compound, functional, ρ [g/cm^3], decomposition energy (negative if stable) [meV atom⁻¹], E_coh [eV/atom], electronic density of states at the Fermi level N(EF) [per eV per atom]
antiperovskite Fe3NiN, r²SCAN, 7.47, 57, 4.74, 0.73